Simulation summary

F-modified Al(111) (4.8 F nm⁻² added to the bare surface), recoil ejection of AlF from the surface, recoil of 5.486 eV along the outward normal given to the entire AlF group with the ligands it shares with neighbours, 8 Al–Al and 1 F–Al surface bonds, Al 4.36 Å beneath the top atom, cell area 0.83 nm², 0 K, one trajectory; r2SCAN molecular dynamics; magnetic moment enclosed by the atom-centred spheres of the AlF at a simulation time of 12.57 fs: 0.00 Bohr magnetons; magnetic moment enclosed by the atom-centred spheres of the AlF at a simulation time of 25 fs: 0.00 Bohr magnetons; magnetic moment enclosed by the atom-centred spheres of the AlF at a simulation time of 38.59 fs: 0.00 Bohr magnetons; magnetic moment enclosed by the atom-centred spheres of the AlF at a simulation time of 59.81 fs: 0.00 Bohr magnetons; magnetic moment enclosed by the atom-centred spheres of the AlF at a simulation time of 88.81 fs: 0.00 Bohr magnetons; magnetic moment enclosed by the atom-centred spheres of the AlF at a simulation time of 118.23 fs: 0.05 Bohr magnetons